Calculated properties

LAK on r2SCAN geometries predicts that a Ga atom (bonded to 4 O; 3.12 Å from the defect) at an O vacancy with one H 2.1 Å away (charge -1; as H on metal; the missing O was bonded to 3 Ga; the metals nearest to the vacant site are Ga at 1.5 Å, Ga at 1.6 Å, Ga at 2.1 Å, Ga at 3.2 Å and Zn at 3.3 Å) in amorphous Ga-Zn-O with Ga:Zn = 5:1 (remark: such values missed their lab check; a learned potential made the glass; metals trap two of the electrons) has a ⁷¹Ga NMR quadrupolar coupling parameter C_Q of 24.3 MHz. r²SCAN gives a Ga atom (bonded to 4 O at 1.82 to 1.89 Å) in amorphous In-Ga-O with In:Ga = 1:2 (non-defective cell, melt-quench realization 4) (remark: such values missed their lab check; a learned potential made the glass) a ⁷¹Ga NMR quadrupolar coupling parameter C_Q of -13.2 MHz and a η_Q of 0.48. LAK on r2SCAN geometries gives a Ga atom (bonded to 4 O; 3.85 Å from the defect) at interstitial H (charge -1; as H on metal; nearest metals In at 1.8 Å, In at 1.9 Å, In at 2.7 Å, In at 3.0 Å and Zn at 3.2 Å) in a-In–Ga–Zn–O with cation ratio In:Ga:Zn = 3:2:1 (remark: such values missed their lab check; a learned potential made the glass; usually not the lowest form at this charge) a ⁷¹Ga NMR quadrupolar coupling parameter C_Q of 12.6 MHz. HSE06 on r2SCAN geometries gives a Ga atom (bonded to 5 O at 1.84 to 2.10 Å) in amorphous Ga-Zn-O with Ga:Zn = 2:1 (non-defective cell, melt-quench realization 8) (remark: such values missed their lab check; a learned potential made the glass) a ⁷¹Ga NMR quadrupolar coupling parameter C_Q of -19.2 MHz. r²SCAN predicts that a Ga atom (bonded to 4 O at 1.79 to 1.87 Å) in a-Ga2O3 (non-defective cell, melt-quench realization 8) (remark: such values missed their lab check; a learned potential made the glass) has a ⁷¹Ga NMR quadrupolar coupling parameter C_Q of 25.5 MHz and a η_Q of 0.74. HSE06 on r2SCAN geometries predicts that a Ga atom (neighbours O at 1.82, 1.83 and 1.86 Å; H at 1.60 Å; nearest metal Ga at 3.13 Å; 1.6 Å from the defect) at an O vacancy with one H 2.1 Å away (charge -1; as H on metal; the missing O was bonded to 3 Ga; the metals nearest to the vacant site are Ga at 1.7 Å, In at 1.7 Å, Ga at 2.7 Å, Ga at 3.3 Å and Ga at 3.4 Å) in amorphous In-Ga-O with In:Ga = 1:1 (remark: such values missed their lab check; a learned potential made the glass; metals trap two of the electrons, and in HSE06 such forms are almost never as stable as charge +1; includes a lasting rearrangement of the glass) has a ⁷¹Ga NMR quadrupolar coupling parameter C_Q of -11.7 MHz and a η_Q of 0.60. r²SCAN gives a Ga atom (bonded to 4 O; 3.96 Å from the defect) at interstitial H (charge +1; as a hydroxyl; nearest metals Zn at 2.3 Å, Zn at 2.4 Å, Ga at 2.4 Å, Ga at 2.5 Å and In at 3.0 Å) in a-In–Ga–Zn–O with cation ratio In:Ga:Zn = 2:3:1 (remark: such values missed their lab check; a learned potential made the glass) a ⁷¹Ga NMR quadrupolar coupling parameter C_Q of 21.5 MHz and a η_Q of 0.35. r²SCAN predicts that a Ga atom (bonded to 5 O; 3.40 Å from the defect) at an O vacancy holding two H (charge 0; as two H on metals; the missing O was bonded to 3 Ga and 1 Zn; nearest metals Ga at 1.7 Å, Ga at 2.0 Å, Ga at 2.4 Å, Zn at 2.7 Å and Ga at 3.5 Å) in a-In–Ga–Zn–O with cation ratio In:Ga:Zn = 1:4:1 (remark: such values missed their lab check; a learned potential made the glass) has a ⁷¹Ga NMR quadrupolar coupling parameter C_Q of 19.2 MHz and a η_Q of 0.79. r²SCAN predicts that a Ga atom (bonded to 4 O and 1 H; to 4 O without the defect; 2.11 Å from the defect) at an O vacancy holding one H (charge -1; as H on metal; the missing O was bonded to 1 In and 2 Ga; nearest metals Ga at 1.3 Å, Ga at 1.8 Å, In at 2.4 Å, Ga at 3.1 Å and Ga at 3.6 Å) in amorphous In-Ga-O with In:Ga = 1:5 (remark: such values missed their lab check; a learned potential made the glass; the structure isn't a minimum in HSE06; it may ionize in a larger cell; metals trap two of the electrons, and in HSE06 such forms are almost never as stable as charge +1) has a ⁷¹Ga NMR quadrupolar coupling parameter C_Q of -17.4 MHz and a η_Q of 0.61. r²SCAN predicts that a Ga atom (bonded to 4 O at 1.81 to 1.93 Å) in amorphous Ga-Zn oxide (Ga:Zn = 1:1) (defect-free, quenched sample 7) (remark: such values missed their lab check; a learned potential made the glass) has a ⁷¹Ga NMR quadrupolar coupling parameter C_Q of 17.3 MHz and a η_Q of 0.30. LAK on r2SCAN geometries gives a Ga atom (neighbours O at 1.95, 1.95, 1.97, 1.97 and 2.08 Å; H at 1.74 Å; nearest metal In at 2.78 Å; 1.74 Å from the defect) at an O vacancy holding one H (charge -1; as H on metal; the missing O was bonded to 2 In and 1 Ga; nearest metals Ga at 1.8 Å, In at 2.0 Å, In at 2.4 Å, In at 3.4 Å and In at 3.5 Å) in amorphous In-Ga-O with In:Ga = 2:1 (remark: such values missed their lab check; a learned potential made the glass; it may ionize in a larger cell; metals trap two of the electrons, and in HSE06 such forms are almost never as stable as charge +1; includes a lasting rearrangement of the glass) a ⁷¹Ga NMR quadrupolar coupling parameter C_Q of 9.5 MHz and a η_Q of 0.67.